Within ωB97M-V//ωB97X-D3(BJ), gaseous Si(iPr)F2 (name: difluoro(isopropyl)silicon) is found to have a root-mean-square radius of the extra electron's orbital in the relaxed anion of 1.9 Å.